According to r²SCAN molecular dynamics, the N knock-on in Si₃N₄ (β-Si₃N₄, PKA on a threefold axis and bonded to 3 Si, 182-atom supercell, 0 K, recoil direction ~3° from [0001], 87° from the direction to a bonded neighbor, impact parameter 0.1 Å with the N atom 2.9 Å ahead) (remark: not checked against measurements; from the kinematics of one head-on collision with a free atom) has a minimum xenon ion kinetic energy to reach the recoil threshold for any stable defect of 47.1 eV and a knock-on threshold Eth (incident electron energy, any stable defect) of 95.7 keV.
According to r²SCAN molecular dynamics, the C knock-on in SiC (space group P6₃mc) (4H, one of the symmetry-inequivalent sites, CN = 4 (Si), 192-atom box, 0 K, PKA directed toward a NN ~3° off the bond line, 3° to the closest NN direction, 68° to c, impact parameter b = 0.1 Å for Si at 1.9 Å downrange) (remark: not checked against measurements; from the kinematics of one head-on collision with a free atom) has a minimum xenon ion kinetic energy to reach the recoil threshold for any stable defect of 133 eV and a knock-on threshold Eth (incident electron energy, any stable defect) of 189 keV.